| Compound | Symmetry | Case | Method | Result |
|---|---|---|---|---|
| Cs₂SnPbCl₆ | P4/mmm | - | LDA | enthalpy of formation -1.64 eV/atom |
| Ge2ScGaTe5 | P3m1 | - | rev-vdW-DF2 | density 5.948 g cm⁻³; ⟨d_NN⟩ 2.849 Å; a-axis length 4.120 Å; average Sc-site bond length (6 nearest neighbors) 2.924 Å |
| MgZn3O4 | P3m1 | +0.8% uniaxial strain along [1-100] | rigid-ion Morse (force field) | E_strain 0.229 meV atom⁻¹; uniaxial tensile stress (negative in compression) 0.783 GPa |
| LaPdFeGe2 | F222 | - | PET-OMat-S (machine-learned potential) | VRH shear modulus G 38.89 GPa; polycrystalline Young's modulus (Hill) 101.1 GPa; Poisson's ratio ν_H in the Hill approximation 0.300; longitudinal sound velocity v_l (polycrystalline) 4.185 km/s; transverse wave speed c_T in a polycrystalline solid 2.236 km/s; θ_D from elastic constants 278.4 K |